First-principles data

Q: What does PBEsol give for W<sub>2</sub>RuNi (P4/mmm)?
A: The D(E) averaged from about 0.2 eV below to about 0.2 eV above E<sub>F</sub> is 0.550 states/eV per atom, the average Fermi velocity is 4.934 10⁵ m/s, the G<sub>Hill</sub> is 136.0 GPa, the Young's modulus (Voigt–Reuss–Hill average) is 356.0 GPa, the elastic tensor component C<sub>11</sub> is 406.3 GPa and the elastic tensor component C<sub>12</sub> is 301.6 GPa.

Task: estimate the AM05 result for Ti<sub>2</sub>VSi<sub>3</sub> (Amm2) (biaxially strained by +1% in the (010) plane).
Answer: D(E) averaged from about 0.2 eV below to about 0.2 eV above E<sub>F</sub> 0.638 states/eV per atom, strain energy per atom 1.883 meV/atom and mean biaxial stress (tension positive) 2.253 GPa